When hexagonal carborundum (P63mc) (4H, relaxed (pure) shear in the (10-10)[-12-10] system) is calculated with r2SCAN (remark: not checked against measurements), the critical engineering shear strain at the stress peak is 28 %.

We ran scalar-relativistic r2SCAN on an isolated pair of neutral P and Te atoms (lowest electronic state found, classical scattering by the repulsive part of the potential, P striking Te at rest, by laboratory energy) (remark: not checked against measurements) and found that its nuclear stopping cross section at 124 eV is 170 eV Å², its nuclear stopping cross section at 373 eV is 298 eV Å², its nuclear stopping cross section at 1243 eV is 510 eV Å² and its nuclear stopping cross section at 3728 eV is 729 eV Å².

When a C atom (in a molecule with no bond to the surface; bonded to 3 H and Ga; C-Ga 1.98 Å; one of 2 alike) of intact adsorbed GaMe3 on amorphous SiO2 with 4.1 OH groups/nm² (θ = 0.69 nm⁻²) is calculated with r2SCAN on r2SCAN+rVV10 geometries (remark: one small patch, and a learned potential made the glass; the surface is metastable, as it has a lower form), the C Bader charge (ground state) is -0.32 e, the net Bader charge of the core-ionized carbon atom, core-hole charge included is -1.21 e and the increase in the adsorbate's Bader electron population with the core hole (an overestimate of the charge transfer) is 0.08.

We ran r2SCAN on an O atom (bonded to 2 Ga and 1 Zn; 3.01 Å from the defect) at interstitial H (charge +1; as a hydroxyl; nearest metals Ga at 2.4 Å, Ga at 2.6 Å, In at 2.8 Å, Zn at 3.1 Å and In at 3.3 Å) in amorphous In-Ga-Zn-O (In:Ga:Zn = 1:1:2) (remark: such values missed their lab check; a learned potential made the glass) and found that its ¹⁷O C_Q is 4.01 MHz and its quadrupolar asymmetry parameter ηQ is 0.48.

When one Mo atom on free-standing pristine monolayer GaS (where it lands, in a periodic sheet of 64 atoms) is calculated with r2SCAN+rVV10, the highest occupied eigenvalue aligned to the electrostatic vacuum potential on the atom's side is -4.30 eV and the ε_LUMO relative to E_vac on the atom's side is -3.69 eV.

When a single W atom adsorbed on W(100) is calculated with transition-state theory on PBEsol with r2SCAN+rVV10's prefactor (remark: the same calculation in r2SCAN+rVV10 missed its lab check on barriers; probably depends on the cell's size; the prefactor is assumed, and may be tenfold off), the rate per path of the adatom exchange mechanism with a surface-layer atom at 25 °C is 2.9e-22 s⁻¹, the rate per path of the adatom exchange mechanism with a surface-layer atom at 100 °C is 1.9e-15 s⁻¹, the rate per path of the adatom exchange mechanism with a surface-layer atom at 250 °C is 1.2e-07 s⁻¹ and the rate per path of the adatom exchange mechanism with a surface-layer atom at 400 °C is 0.0024 s⁻¹.

We ran r2SCAN on an O atom (bonded to 3 In; 2.33 Å from the defect) at interstitial H (charge +1; as a hydroxyl; nearest metals In at 2.7 Å, In at 2.7 Å, In at 2.7 Å, In at 2.8 Å and In at 2.9 Å) in amorphous In2O3 (remark: not checked against measurements; a learned potential made the glass; without the cell's charged background, about 0.2 eV higher per unit of positive charge; with the core hole its sign may differ) and found that its initial-state O 1s core-level shift (CLS) from the mean O binding energy in the defect-free film is 0.06 eV and its O 1s binding energy shift in the initial-state approximation, relative to the same atom without the defect is 0.12 eV.

When ZrO2 (polar orthorhombic Pca2₁) doped with Al on 18.8% of the cation sublattice and charge-balanced by vacancies on 4.69% of O sites (fully relaxed, one Zr26Al6O61 special quasirandom structure (SQS), single-domain, x_1 along the long axis and x_3 along P, with P referenced to fluorite) is calculated with r2SCAN+rVV10 (remark: the polar phase is strongly distorted), the unrelaxed-ion elastic constant C33 is 433 GPa.

When the reaction O-[C3H9Si]* + MoO2Cl2 → O-MoOCl2(O[C3H9Si])* at a full inhibitor layer of (dimethylamino)trimethylsilane (bound by SiMe3(NMe2) + H* → SiC3H9* + C2H7N; 2.7 per nm²) on amorphous Al2O3 with 7.2 OH per nm² (1.11 nm² cell, gas at 10 Pa) is calculated with transition-state theory on r2SCAN+rVV10 (remark: not checked against measurements; one patch of a glass that a learned potential made; the slab has a lower form; with estimated vibrations), the log10 of the forward prefactor in s⁻¹ at 400 °C, with the adsorbed state as the initial state is 11.5 and the common logarithm of the forward reaction rate coefficient (per second, from the adsorbed state) at 400 °C is 3.3.

We ran rev-vdW-DF2 on a 4-layer stack of WS2 in AbA BcB AbA BcB stacking (sites lettered from the bottom, anions in capitals, in an applied vertical field D/ε0, positive upward, atoms held fixed, steps are vacuum above minus below, without the applied field's own drop) (remark: not checked against measurements) and found that its potential step at an applied field of -2 V/nm is -4220.9 mV, its potential step at an applied field of -1 V/nm is -2141.0 mV, its potential step at an applied field of -0.4 V/nm is -893.0 mV, its potential step at an applied field of 0 V/nm is -60.9 mV, its potential step at an applied field of 0.4 V/nm is 771.1 mV and its potential step at an applied field of 1 V/nm is 2019.1 mV.

We ran B2GP-PLYP-D3(BJ)//ωB97X-D3(BJ) on dissociative electron capture by gaseous SbFBr2 to give SbFBr + Br⁻ (remark: not checked against measurements) and found that its thermochemical onset at 0 K is -0.36 eV.

When an O atom (bonded to 1 In, 1 Ga and 1 Zn; to 1 In, 1 Ga and 2 Zn without the defect; 3.48 Å from the defect) at interstitial H (charge +1; as a hydroxyl; nearest metals Ga at 2.5 Å, In at 2.7 Å, In at 2.7 Å, In at 2.8 Å and Zn at 3.1 Å) in amorphous InGaZnO4 of low density (5.53 g/cm³) is calculated with r2SCAN (remark: such values missed their lab check; a learned potential made the glass; the sign means little, as η is near 1), the ¹⁷O C_Q is 3.62 MHz and the quadrupolar asymmetry parameter ηQ is 0.93.

When the sublimation Al2(dmap)2(Me)4(s) → Al2(dmap)2(Me)4(g) (hypothetical molecular crystal built by substitution in the In analogue's structure, P21/c, 4 f.u. in the primitive cell, crystallographic disorder replaced by an ordered arrangement) is calculated with r2SCAN+rVV10//rev-vdW-DF2 (remark: the same calculation in rev-vdW-DF2 missed its lab check on differences between like compounds), the sublimation energy excluding zero-point and thermal contributions is 128.1 kJ mol⁻¹ and the approximate solid-to-gas enthalpy change at 298 K (static energy change − 2RT) is 123.1 kJ mol⁻¹.

We ran ωB97X-D3(BJ) on gaseous Hf(MeCp)Me(OMe)⁻ (singlet, anion of: methoxo(methyl)(methylcyclopentadienyl)hafnium) (remark: more diffuse functions might bind the anion more) and found that its zero-point vibrational energy is 5.029 eV.

When N on O's site in amorphous In-Ga-Zn oxide (In:Ga:Zn = 2:1:3) (mean over sites) is calculated with HSE06 (remark: a learned potential made the glass; not checked against measurements, and a related check on crystals missed; the RPA puts such levels lower in energy), the (+1/-1) defect level below the bottom of the conduction band is 0.59 eV.

We ran r2SCAN on ZrO2 in the antipolar orthorhombic Pbca structure with a non-compensated O vacancy content of 3.12% (per O site) (Zr32O62 supercell, zero stress) (remark: not checked against measurements) and found that its shortest pseudocubic lattice parameter is 5.047 Å, its intermediate pseudocubic lattice constant is 5.081 Å and its max(apc, bpc, cpc) is 5.269 Å.

When Au in an interstitial position in B-ditantalum pentoxide (C2/c) is calculated with r2SCAN with HSE06 band edges (remark: a lower state may be missing; spin-orbit coupling matters here, and is left out; less sure for a partly filled d or f shell; an unsure finite-size correction; the host's gap is unsure), the (+5/+3) defect level above the top of the valence band is 1.25 eV and the (+5/+3) defect level below the bottom of the conduction band is 3.49 eV.

When an Si_Al–C_N complex at the 180° domain wall lying in the (10-10) plane of wurtzite AlN (zigzag inversion domain boundary (IDB*), charge state q = 0, defect at fractional coordinates (0.333, 0.667, 0) and (-0.333, 0.333, 0) of the non-polar parent cell, one defect per 93 Å² of wall, planar wall motion) is calculated with PBEsol on r2SCAN+rVV10 geometries (remark: not checked against measurements), the Ea for domain-wall motion past the defect (overall, easy direction) is 3.176 eV, the overall activation energy for the domain wall to cross the defect, harder direction is 3.231 eV and the domain-wall motion barrier without the defect, for the same wall area is 2.868 eV.

When ruthenium at the Σ3 (110) twist boundary in body-centered cubic molybdenum (one solute per 0.84 nm² of boundary area) is calculated with PBEsol (remark: only its sign in r2SCAN was checked against measurements), the Rice-Wang ΔW_sep per solute, most favorable free-surface site on either side of the fracture (< 0 embrittling) is -0.16 eV.

When an interstitial H impurity in the subsurface of Ru(10-15) (stepped) (1.0 H atoms/nm², lowest-energy site 2.15–4.3 Å below the surface) is calculated with rev-vdW-DF2, the maximal displacement magnitude among host atoms is 0.05 Å and the E_strain(host) is 0.11 eV.

We ran ωB97M-V//ωB97X-D3(BJ) on gaseous AsFBr2 (name: dibromofluoroarsine) (remark: not checked against measurements) and found that its IP_ad is 10.29 eV, its E(neutral) − E(anion) with both at the neutral equilibrium geometry is 0.30 eV, its AEA is 1.84 eV and its vertical electron detachment energy of the anion is 3.91 eV.

We ran PBEsol on the C11b MoSi2(110)/O/C11b MoSi2(110) junction with 2.8 O atoms/nm² (layers listed bottom to top, close-packed directions aligned) (remark: the same calculation in r2SCAN missed its lab check; an idealized interface) and found that its lowest work of separation over all cuts is 3.14 J/m^2.

We ran r2SCAN+rVV10 on the reaction Al(NH3)* + 3 F* → Al vacancy + AlF3(NH3)(g) at a top Al atom (originally bonded to 5 F) on α-AlF3(01-12) at the pentacoordinated surface site (A = 1.92 nm² per surface cell) (remark: not checked against measurements) and found that its energy required for desorption of the etch product is 6.32 eV.

When a Si atom (in C3H9Si; bonded to 3 C, and to Pd of the surface) of the adsorbed product of the step SiMe3(NMe2) → SiMe3* + NMe2* on clean Pd(111) surface (θ = 0.95 nm⁻²) is calculated with RPBE ΔSCF on r2SCAN+rVV10 geometries (remark: not checked against measurements; the product may have lower forms), the core-level Si 2p3/2 binding-energy shift (relative to Si bonded to N and 3 C in gaseous SiMe3(NMe2), after adding the adsorbate-free surface's work function) is -1.42 eV.